ordered HgS0.5Te0.5(11-20) surface in R3m, thickness t = 8.8 Å / DFT (PBEsol) / mean distance to the nearest neighbour 2.560 Å / distance between the film's outermost nuclei 7.518 Å / shortest distance between two atoms 2.478 Å
As2 Ba2 Cd1(100) surface in Cmc2_1, thickness t = 6.8 Å / DFT (PBEsol) / mean distance to the nearest neighbour 2.837 Å / distance between the film's outermost nuclei 6.096 Å / shortest distance between two atoms 2.539 Å
O4 Si1 Ti1(110) surface in I4_1md, thickness t = 8.8 Å / DFT (PBE) / mean distance to the nearest neighbour 1.764 Å / distance between the film's outermost nuclei 8.529 Å / shortest distance between two atoms 1.715 Å
antifluorite K2O(110) surface in Fm-3m, thickness t = 9.0 Å / DFT (r2SCAN) / mean distance to the nearest neighbour 2.647 Å / distance between the film's outermost nuclei 6.825 Å / shortest distance between two atoms 2.591 Å
ZrTiO4 in I-4m2, (100) surface, 5.9 Å film / DFT (PBE) / mean distance to the nearest neighbour 1.906 Å / distance between the film's outermost nuclei 4.840 Å / shortest distance between two atoms 1.758 Å
Fe3 Pt1, (111) film, thickness ~9 Å, Cu replacing the outermost Fe atoms / DFT (PBE) / mean distance to the nearest neighbour 2.601 Å / height between the outermost atoms 6.487 Å / distance from a replaced site to the nearest atom of the rest of the film 2.618 Å
Sb2 Te3 in Pnma, sheet, 3 layers thick / PBE+D3(BJ) / mean distance to the nearest neighbour 2.906 Å / height between the outermost atoms 18.75 Å / mean spacing of the layers 6.463 Å
rock-salt HfN in Fm-3m, (001) surface, 9.0 Å film / DFT (PBEsol) / mean distance to the nearest neighbour 2.178 Å / distance between the film's outermost nuclei 6.843 Å / shortest distance between two atoms 2.105 Å
B6 Eu1(110) surface in Pm-3m, thickness t = 14.6 Å / DFT (PBEsol) / mean distance to the nearest neighbour 1.848 Å / distance between the film's outermost nuclei 13.41 Å / shortest distance between two atoms 1.633 Å
L12 PdPt3(111) surface, thickness t = 9.1 Å / DFT (PBE) / mean distance to the nearest neighbour 2.782 Å / distance between the film's outermost nuclei 7.011 Å / shortest distance between two atoms 2.773 Å
S1 Se1 Sn1 in P6_3mc, sheet, thickness 1 layer / PBE+D3(BJ) / mean distance to the nearest neighbour 2.638 Å / height between the outermost atoms 3.082 Å / lattice constant a 3.739 Å
Ga1 In2 Sb3(010) surface in Imm2, thickness t = 20.3 Å / DFT (r2SCAN) / mean distance to the nearest neighbour 2.727 Å / distance between the film's outermost nuclei 18.53 Å / shortest distance between two atoms 2.657 Å